Within optB88-vdW//r2SCAN+rVV10, the reaction O-H* + MoCp2H2 → O-MoH2(C5H5)* + CpH (MoCp2H2 = bis(cyclopentadienyl)dihydridomolybdenum) on amorphous SiO2 film surface with an areal OH density of 4.1/nm² (cell footprint 1.45 nm²) (remark: r2SCAN+rVV10 missed its lab check on barriers; one patch of a glass that a learned potential made; the adsorbed and transition states count from slightly different forms of the surface; the reference surface relaxed to a lower form; the slab has a lower form) is found to have an activation barrier (from the adsorbed state) of 1.08 eV.
Within rev-vdW-DF2//r2SCAN+rVV10, the reaction PH2C(CH3)3(g) → PHC(CH3)3* + H* (dissociative adsorption) at two bonded surface atoms (bare Si and bare Si) on otherwise H-covered Si(110) (1.25 nm² cell) (remark: r2SCAN+rVV10 missed its lab check on barriers) is found to have an activation barrier (from the adsorbed state) of 0.70 eV, a transition-state energy (relative to the separated reactants) of -0.70 eV and a reverse barrier of 1.28 eV.